| crystal | symmetry | system | functional | adsorption energy of CO by HSE06 [eV] |
|---|---|---|---|---|
| (112̄3)-oriented Sc₂Te₃ surface | No. 148 | - | the study of adsorption in HSE06 (starting from r²SCAN's structures) | -0.61 |
| (110)-oriented ScSbSe₃ surface | No. 15 | slab: large | the study of adsorption in HSE06 (starting from r²SCAN+rVV10's structures) | -0.39 |